the reaction cyclo[CH(O)CH2CH2CHCHCH2CH2CH]* → cyclo[CCH2CH2CH(O)CHCH2CH2CH]* + H* on Ru(0001) / RPBE//rev-vdW-DF2 / E_TS − E_IS, with the adsorbed reactant as initial state 0.20 eV
the reaction MoO(OH)* → MoO* + OH* on Mo(321) / rev-vdW-DF2 (remark: this method missed its lab check) / E_TS − E_IS, with the adsorbed reactant as initial state 0.59 eV